First-principles data

3C-SiC (F-43m), Nb on C's site, charge +3, Nb relaxed off the site, like an interstitial beside a vacancy, no free-carrier scattering
functional: r2SCAN + T-matrix and Boltzmann transport
remark: this method missed its lab check on dopants that give free carriers; the defect's scattering is probably a little low; may not be converged in the phonon mesh
concentration of defects at which the phonon thermal conductivity at room temperature falls by 10%: 1.4e+18 cm^-3
concentration of defects at which the phonon thermal conductivity at room temperature falls by 50%: 2.7e+19 cm^-3